GaIn₅N₆ (space group P3m1, trigonal), Inᵢ⁰, 36 atoms/cell
functional: DFT-PBE
computed energy separation between the highest filled and lowest empty states: 0.000 eV

In₂AlGaAs₃Sb (space group Pm, monoclinic), As_In⁰ (next to 2 As and 2 Sb), 32 atoms/cell
functional: DFT (LDA)
computed energy separation between the highest filled and lowest empty states: 0.000 eV

Sn₃N₄ (space group P31c, trigonal), Bi_Sn (site 1 of 2), on 1 of 12 sublattice sites
functional: PW91
computed energy separation between the highest filled and lowest empty states: 0.000 eV

Al₂NP (space group R3m, rhombohedral), Nᵢ⁰, biaxial ε_∥ = -1.5%, (0001) plane in the ordered lattice's basis, cell size 28 atoms
functional: DFT (LDA)
computed energy separation between the highest filled and lowest empty states: 0.000 eV

HfZrSe4 (space group P-3m1)
functional: DFT-PBE
computed energy separation between the highest filled and lowest empty states: 0.143 eV

HgCdSTe (space group P4̄m2, tetragonal), Ga_Cd, Ga doping level: 25%
functional: r2SCAN+SOC
computed energy separation between the highest filled and lowest empty states: 0.000 eV

luzonite-type In₃GaAs₄ (space group P4̄3m, cubic), Ga_As⁰, 32 atoms/cell
functional: DFT-PBE
remark: doubtful: the moment doesn't fit the electron count, so bands are partly filled on this k-mesh
computed energy separation between the highest filled and lowest empty states: 0.000 eV

CrSi2 (space group P6422), neutral Si-on-Cr antisite, 27-atom cell
functional: LAK
computed energy separation between the highest filled and lowest empty states: 0.018 eV

Mg₂GeSiN₄ (space group Pc, monoclinic), Ge_Mg⁰ (site 2 of 2), 32 atoms/cell
functional: DFT-PBE
computed energy separation between the highest filled and lowest empty states: 1.687 eV

InGaSe₂ (space group P3̄m1, trigonal), Hᵢ⁰, 32 atoms/cell
functional: HSE03
computed energy separation between the highest filled and lowest empty states: 0.000 eV

zinc-blende AlP, P_Al⁰, 54 atoms/cell
functional: PBE0@PBE
computed energy separation between the highest filled and lowest empty states: 0.865 eV

ReNCl₄ (space group I4, tetragonal)
functional: DFT (LDA)
computed energy separation between the highest filled and lowest empty states: 0.736 eV

WMoS₂Te₂ (space group P3m1, trigonal), P_S (next to 3 W), P doping level: 25%
functional: r2SCAN+rVV10
computed energy separation between the highest filled and lowest empty states: 0.000 eV

Al₆PAs₅ (space group Pm, monoclinic), As_Al⁰ (site 5 of 6), 24 atoms/cell
functional: DFT-r2SCAN
computed energy separation between the highest filled and lowest empty states: 0.019 eV

MoSe2 (space group P63/mmc), P substituting for Se, under -3% of biaxial strain in the (0001) plane, 25% P
functional: LDA (VWN)
computed energy separation between the highest filled and lowest empty states: 0.000 eV

Bi₄Sb₂Te₅Se (space group P3m1, trigonal)
functional: r2SCAN+rVV10
computed energy separation between the highest filled and lowest empty states: 0.135 eV